Calculated properties

DFT (r2SCAN) predicts that La2HfSe5 (Pnma) has a r2SCAN electronic dielectric constant of 9.29.
r²SCAN+rVV10 predicts that ordered Mg0.75Zn0.25Te (Pmn21) has an ionisation energy of a hydrogen-like donor of 46.3 meV, an orbit radius of a donor electron in the hydrogenic model of 19.7 Å and a static dielectric constant for point-charge screening of 7.9.